Simulation summary

KTaO3 in its perovskite form ((111) film at +2% biaxial strain, space group Cm, pseudocubic axes a ≤ b ≤ c) was studied in LDA (remark: not checked against measurements), where its lattice parameter along the a axis equals 3.989 Å, its unit-cell dimension b equals 3.989 Å, its c lattice parameter equals 3.989 Å, its V/f.u. equals 63.41 Å^3, its avg. ∠M–X–M (X = anion linking MX₆ octahedra) equals 179.3 deg and its largest absolute difference between a cell angle and 90° equals 1.4 deg. Within G0W0@ωB97X-D3(BJ)//ωB97X-D3(BJ), gaseous In(O2CH)3 (name: tris(formato)indium) (remark: not checked against measurements) is found to have an electron binding energy of occupied level 8, numbered downward from the highest with degenerate levels taken together of 17.5 eV, an electron binding energy of occupied level 9, numbered downward from the highest with degenerate levels taken together of 20.7 eV, an electron binding energy of occupied level 10, numbered downward from the highest with degenerate levels taken together of 21.2 eV, an electron binding energy of occupied level 11, numbered downward from the highest with degenerate levels taken together of 25.5 eV, an electron binding energy of occupied level 12, numbered downward from the highest with degenerate levels taken together of 31.1 eV and an electron binding energy of occupied level 13, numbered downward from the highest with degenerate levels taken together of 34.1 eV. Within HSE06 on r2SCAN+rVV10 geometries, Sc_Al–V_N complex at the 180° (21-30) domain wall in wurtzite AlN (IDB* inversion domain boundary, kinks every 2½ unit cells, wall step by motion of these kinks, defect charge +1, positions (0.333, 0.667, 0) and (-0.333, 0.333, 0) in units of the nonpolar parent's lattice vectors, 1 defect per 123 Å² of wall) (remark: not checked against measurements; uncorrected for its images' field, which can attract the wall) is found to have a trapping energy of the defect at the domain wall, positive if attractive of 0.375 eV and an abs(ΔE) between the two domains of 0.000 eV. The reaction O(surface) + Cl2(g) → 2 Cl(surface) + 1/2 O2(g) on rearranged form of bare monoclinic ZrO2(001), after replacing 5.6 O per nm² by 2 Cl each (1.07 nm² cell) was studied in r2SCAN+rVV10 (remark: not checked against measurements; a rebuilt layer, which a real surface needn't reach), where its mean reaction energy between zero coverage and this coverage equals -0.86 eV.